Computed values

formula	space group	method	ε1 at 633 nm	imaginary permittivity ε″ at 633 nm
orthorhombic NiFe2	Cmcm	DFT (r2SCAN)	-2.9	19